DFT results

We ran r2SCAN meta-GGA on Sc$_2$RuSn in P4/mmm, no. 123 and found that its states at the Fermi level is 0.28 per eV per atom.

When CaCoCl$_4$ in Cmcm, no. 63 is calculated with r²SCAN+U+rVV10, the volume is 26 Å³ per atom.

When Sr$_3$Mg$_2$Bi$_4$ in C2/m, no. 12 is calculated with r²SCAN+rVV10, the interband ε2 (3 eV) is 18 and the interband ε2 (5 eV) is 6.4.

When Yb2Ag7 in Cmcm is calculated with r2SCAN meta-GGA, the elastic constant (C11) is 128 GPa, the elastic constant (C12) is 59.5 GPa, the elastic constant (C13) is 53.3 GPa, the elastic constant (C22) is 120 GPa, the elastic constant (C23) is 52.7 GPa and the elastic constant (C33) is 128 GPa.

We ran r2SCAN meta-GGA on TiPd4Al in C2/m and found that its interband ε2 (0.5 eV) is 68, its interband ε2 (0.75 eV) is 43, its interband ε2 (1 eV) is 33, its interband ε2 (1.25 eV) is 24, its interband ε2 (1.5 eV) is 19 and its interband ε2 (2 eV) is 20.

We ran r²SCAN+rVV10 shifted to the HSE06 gap on ordered Cs$_{1.5}$Rb$_{0.5}$AgP in Pm, no. 6 and found that its refractive index at 589 nm (at 33° from a) is 2.57, its refractive index at 589 nm (at 51° from c) is 3.30 and its refractive index at 589 nm (along b) is 3.44.

When LaGdTl$_6$ in P4/mmm, no. 123 is calculated with r2SCAN meta-GGA, the net magnetic moment is 0.0 μB per atom.

We ran r2SCAN meta-GGA on Y2Pt5Cu5 in Pmmm and found that its states at the Fermi level per eV per atom of its element (Y 4d) is 0.34, its states at the Fermi level per eV per atom of its element (Pt 5d) is 0.25 and its states at the Fermi level per eV per atom of its element (Cu 3d) is 0.11.

When RbKReH$_9$ in Pnma, no. 62 is calculated with r2SCAN meta-GGA, the mean electron effective mass is 4.00 electron masses.

We ran r2SCAN meta-GGA on ordered AgIn$_{0.5}$Ga$_{0.5}$O$_2$ in P$\bar{3}$m1, no. 164 and found that its mean Bader charge (Ag) is 0.52 e, its mean Bader charge (In) is 1.94 e, its mean Bader charge (Ga) is 1.97 e and its mean Bader charge (O) is -1.24 e.

When Pu$_2$(SO$_4$)$_3$ in C2/c, no. 15 is calculated with r²SCAN+U, the mean Bader basin volume (Pu) is 19.5 Å³, the mean Bader basin volume (S) is 3.5 Å³ and the mean Bader basin volume (O) is 17.7 Å³.

When LaYAuZn in F$\bar{4}$3m, no. 216 is calculated with r2SCAN meta-GGA, the shear modulus is 25.3 GPa, the Young's modulus is 67.7 GPa, the Poisson ratio is 0.34, the density is 8.16 g/cm³, the hydrostatic bulk modulus is 69.2 GPa and the universal anisotropy index is 0.02.

When Ti$_4$Sn$_2$CO in P$\bar{3}$m1, no. 164 is calculated with r2SCAN meta-GGA, the nearest neighbours (Ti–O) is 2.10 Å, the nearest neighbours (Ti–C) is 2.15 Å and the nearest neighbours (Ti–Sn) is 2.92 Å.

When Sc7Cl12 in R3 is calculated with r2SCAN meta-GGA, the electron mass (in the ab plane) is 8.2 m_e and the electron mass (along c) is 11 m_e.

We ran r²SCAN+U+rVV10 on CrRhCl$_6$ in C2, no. 5 and found that its electrons per atom (filled shells, Cr 3d) is 4.5, its band centre from the valence band top (filled shells, Cr 3d) is -2.72 eV, its electrons per atom (filled shells, Rh 4d) is 7.6, its band centre from the valence band top (filled shells, Rh 4d) is -2.17 eV, its electrons per atom (filled shells, Cl 3p) is 5.3 and its band centre from the valence band top (filled shells, Cl 3p) is -2.93 eV.

We ran r2SCAN meta-GGA on Nb$_4$InB$_2$As in P$\bar{6}$m2, no. 187 (remark: metallic, and in good metals electrons carry most of the heat) and found that its bulk over shear modulus is 1.60, its longitudinal sound speed is 6.32 km/s, its transverse sound speed is 3.69 km/s, its mean sound speed is 4.09 km/s, its Debye temperature is 486 K and its minimum lattice thermal conductivity is 1.2 W/(m K).

When CaLa$_2$Cr$_2$Ti$_2$O$_{12}$ in C2, no. 5 is calculated with r²SCAN+U, the bulk modulus is 190 GPa.

When CaPt$_2$Al$_2$ in I4/mmm, no. 139 is calculated with r2SCAN meta-GGA, the states at the Fermi level per eV per atom of its element (Ca 3d) is 0.32, the states at the Fermi level per eV per atom of its element (Pt 5d) is 0.20 and the states at the Fermi level per eV per atom of its element (Al 3p) is 0.37.

We ran r2SCAN meta-GGA on Cu$_4$AgBi in F$\bar{4}$3m, no. 216 and found that its mean Bader basin volume (Cu) is 12.8 Å³, its mean Bader basin volume (Ag) is 17.3 Å³ and its mean Bader basin volume (Bi) is 21.7 Å³.

We ran r2SCAN meta-GGA on Au$_6$In$_5$ in Cmmm, no. 65 and found that its interband ε2 (0.5 eV) is 149, its interband ε2 (0.75 eV) is 86, its interband ε2 (1 eV) is 68, its interband ε2 (1.25 eV) is 44, its interband ε2 (1.5 eV) is 31 and its interband ε2 (2 eV) is 14.

When LiAgHgCl4 in Imma is calculated with r2SCAN meta-GGA, the energy above hull is 28 meV/atom, the cohesive energy is 2.53 eV/atom, the density is 4.56 g/cm³ and the formation energy with spin-orbit coupling is -1.085 eV/atom.

We ran r2SCAN meta-GGA on Bi$_3$CmO$_6$ in R3, no. 146 and found that its net moment is 7 μB per formula unit and its magnetisation is 0.50 T.

We ran r2SCAN meta-GGA on SrCaSi2 in Amm2 and found that its calculated band gap is 0.0 eV.

We ran HSE06 hybrid DFT on Li$_3$Ni(BO$_3$)$_2$ in P$\bar{1}$, no. 2 and found that its sizes of the largest moments within atomic spheres (Ni) is 2.01 μB and its sizes of the largest moments within atomic spheres (O) is 0.15 μB.